Simulation summary

| Formula | Case | Method | Remark | Result |
|---|---|---|---|---|
| Si(100)(2×1)-F, one F atop each dimer atom | etch step (*Ge)2(*SiF)SiF + F(g) → Si-F-Si, with the radical bridging the two atoms whose bond has parted (F• breaking the Si-Si dimer bond; Ge in place of two of the site's Si neighbours), 1.18 nm² surface cell | HSE06-D3(BJ)//r2SCAN+rVV10 | not checked against measurements; the product isn't quite the equation's | product energy relative to the isolated reactants, at the most favourable site found -3.84 eV |
| densified a-SiO<sub>2</sub> | reaction Si-O + H2 → Si-H + H-O of one molecule with one Si-O bond, breaking one 1.65 Å bond, chosen for its low saddle-point energy, between an attacked Si with 4 O ligands and a leaving O linking 2 Si at an angle of 124° | r2SCAN on r2SCAN+rVV10 geometries | the same calculation in r2SCAN+rVV10 missed its lab check on reaction energies; the glass is a bond-switching model | reaction energy ΔE referenced to the isolated molecule and the bare glass, negative if favorable 0.41 eV |